## the second transition state in the aqueous cleavage of the Y-O bond of YF2(H2O)-OY(OH)2(H2O) (a cluster model of Y2O3) by HF, 3 further explicit waters, etchant at 1 mol/L, a path on which the metal first binds the new group; at this point: Y-O breaks
ωB97M-V/SMD//B3LYP-D4 results
Y-O Wiberg bond order (bond to the leaving group): 0.07
intrinsic atomic orbital charge on the central Y: 1.58 e
intrinsic atomic orbital charge on the leaving O: -0.85 e